First-principles data

CaF2 (calcium fluoride) [Fm-3m], cubic fluorite, shear plane (001), shear direction [100], all other σij = 0 by r²SCAN -> ΔV/V0 at shear strain γ = 21% 1.8 %
bare TiN(100), inhibitor layer of pyrrole (bound by pyrrole → C4H4N* + ½ H2), 1.78 nm² cell by RPBE//r2SCAN+rVV10 (remark: r2SCAN+rVV10 missed its lab check on layers' densities and losses) -> differential reaction energy per molecule between coverages of 0 and 0.6 nm⁻² -0.07 eV, differential reaction energy per molecule between coverages of 0.6 and 1.1 nm⁻² -0.08 eV, differential reaction energy per molecule between coverages of 1.1 and 1.7 nm⁻² -0.01 eV, differential reaction energy per molecule between coverages of 1.7 and 2.2 nm⁻² 0.04 eV, differential reaction energy per molecule between coverages of 2.2 and 3.4 nm⁻² 0.16 eV, differential reaction energy per molecule between coverages of 3.4 and 3.9 nm⁻² 0.60 eV
the aqueous cleavage of the Si-N bond of Si(CH3)2(NH2)-NHSiH3 (a cluster model of SiCN) by HF with H3O⁺, 3 further explicit waters, etchant at 1 mol/L, its parts already together, associative path by ωB97M-V/SMD//B3LYP-D4 (remark: this method missed its lab check) -> electronic energy ΔE of the prereaction complex referenced to the free reactants -113.7 kJ mol⁻¹, electronic energy of the first saddle point (Si–F bond making with H transfer) relative to the separated-reactant asymptote -93.5 kJ mol⁻¹, ΔE_elec of the first intermediate (adduct) vs. separated reactants -125.2 kJ mol⁻¹, electronic energy of the hydrogen-transfer transition state (TS2) referenced to the infinitely separated reactants -120.7 kJ mol⁻¹, electronic energy of the second reaction intermediate (adduct) measured from the reactants at infinite separation -154.2 kJ mol⁻¹, electronic energy ΔE of the third TS (rupture of the Si–N bond) measured from the isolated reactants -132.4 kJ mol⁻¹
interstitial hydrogen in amorphous gallium zinc oxide (Ga:Zn = 2:1), site-averaged by HSE06 (relaxed in HSE06) + transition-state theory with r2SCAN prefactors (remark: a learned potential made the glass; not checked against measurements; in r2SCAN it would probably ionise first at some sites) -> log10 of the jump rate in Hz at 100 °C, lowest-barrier H hop between metal neighbours, charge state -1 1.7, log10 of the jump rate in Hz at 250 °C, lowest-barrier H hop between metal neighbours, charge state -1 4.9, log10 of the jump rate in Hz at 400 °C, lowest-barrier H hop between metal neighbours, charge state -1 6.7
C6* (chain) → 2 CCC* on Si-terminated TaSi2(10-12), chain-C6: a chain of bare carbon atoms by rev-vdW-DF2 (remark: this method missed its lab check; the surface itself rearranges; a much lower path may exist) -> forward barrier Ea,fwd, referenced to the adsorbed reactant 1.66 eV
amorphous Ga-Zn oxide (Ga:Zn = 1:5), Ga atom (bonded to 4 O at 1.83 to 1.90 Å) (the lower in coupling of 2 such), defect-free, quenched sample 2 by HSE06 on r2SCAN geometries (remark: such values missed their lab check; a learned potential made the glass; the sign means little, as η is near 1) -> quadrupole interaction constant C_Q of the ⁷¹Ga nucleus -11.4 MHz
amorphous In-Ga-Zn-O (In:Ga:Zn = 3:2:1), O atom (bonded to 3 In and 1 Ga; 3.86 Å from the defect) at interstitial H (charge -1; as H on metal; nearest metals Zn at 1.8 Å, In at 1.9 Å, Ga at 2.9 Å, Zn at 3.1 Å and In at 3.1 Å) by r²SCAN (remark: such values missed their lab check; a learned potential made the glass; usually not the lowest form at this charge) -> NQCC C_Q for ¹⁷O 2.88 MHz, ηQ 0.08
adsorbed Ti(C6H6) on Si-terminated C54-TiSi2(111) by RPBE//rev-vdW-DF2 (remark: the same calculation in rev-vdW-DF2 missed its lab check) -> formation energy E_f with respect to solid titanium and gaseous CH4 and H2 5.80 eV
α-quartz silica [P3221], Ga-H pair (Ga_Si–H_i), charge +1, spin 1/2, about C1 symmetry, nucleus: Si with 4 O at 1.58 to 1.70 Å, 1.7 Å from the atom with the most spin by PBEsol on HSE06 geometries (remark: HSE06, which gave the structure, may spread the hole too far) -> net spin within the atom's Voronoi cell -0.009 electrons
a-InGaZnO4 (cooling rate 3 K/ps), In atom (bonded to 6 O; 3.70 Å from the defect) at an O vacancy holding two H (charge +2; as one H on metal and a hydroxyl; the missing O was bonded to 2 In and 1 Ga; nearest metals Ga at 1.9 Å, In at 2.0 Å, In at 2.3 Å, Ga at 3.3 Å and Zn at 3.6 Å) by r²SCAN (remark: not checked against measurements; a learned potential made the glass; without the cell's charged background, about 0.2 eV higher per unit of positive charge; with the core hole its sign may differ) -> initial-state In 1s core-level binding energy shift relative to the In average in the defect-free film -0.09 eV, initial-state ΔBE(In 1s) vs. the same atom without the defect -0.10 eV
interstitial oxygen in amorphous indium gallium zinc oxide (In:Ga:Zn = 1:1:2), peroxide-type site, coordination in charge state 0: O_a (Ga 1.89 Å, Ga 1.97 Å), O_b (Zn 2.10 Å, In 2.14 Å) by r²SCAN (remark: a learned potential made the glass; not checked against measurements, and a related check on crystals missed; one site in one model; includes a lasting rearrangement of the glass) -> (-2/0) defect level above the top of the valence band 0.48 eV
bare Cu(111), surface Cu atom (bonded to 9 Cu, and to O of the adsorbate; 0.1 Å above the adsorbate-free surface's top heavy atom; one of 6 alike) beside intact adsorbed RuO4, coverage 1.14 per nm² by PBEsol ΔSCF on r2SCAN+rVV10 geometries (remark: its lab check passed, but had no case like this) -> Cu 2p3/2 core-level binding energy (CLBE, Fermi-level reference, aligned to one measured peak) 932.43 eV, Cu 2p3/2 core-level shift with respect to the substrate line -0.38 eV
isolated neutral Fe–Os atom pair, CM-frame energies, classical scattering off the repulsive wall of the lowest electronic state found by scalar-relativistic r2SCAN (remark: not checked against measurements) -> σMT(E = 100 eV) 3.92 Å², σMT(E = 300 eV) 2.63 Å², σMT(E = 1000 eV) 1.55 Å², σMT(E = 3000 eV) 0.869 Å²
polar orthorhombic (Pca21) ZrO2, (001) film with εxx = εyy = -3% in the film plane, monodomain, index 1 for the long axis, index 3 for the polarization direction relative to fluorite by r2SCAN+rVV10 (remark: not checked against measurements; functionals disagree widely) -> out-of-plane d33,f of a substrate-clamped film -1.43 pm/V
HfO2 (polar orthorhombic Pca2₁) doped with Sr on 3.12% of the cation sublattice and charge-balanced by vacancies on 1.56% of O sites, fully relaxed, single Hf31SrO63 SQS by r2SCAN+rVV10 -> one third of the trace of the static dielectric tensor at fixed strain 21.0, κ along the long axis a (static, fixed strain) 18.9, static dielectric tensor component ε22 at constant strain 22.2, static dielectric constant along the polar c axis at fixed strain 22.0
gaseous SiCl(NMe2)2, name: chlorobis(dimethylamido)silicon by binary-encounter-Bethe (BEB) theory on Hartree-Fock orbitals with an ωB97M-V threshold (remark: not checked against measurements) -> Maxwellian electron-impact ionization rate coefficient at Te = 2 eV 7.5e-16 m³/s, Maxwellian electron-impact ionization rate coefficient at Te = 3 eV 4.8e-15 m³/s, Maxwellian electron-impact ionization rate coefficient at Te = 5 eV 2.8e-14 m³/s, Maxwellian electron-impact ionization rate coefficient at Te = 10 eV 1.4e-13 m³/s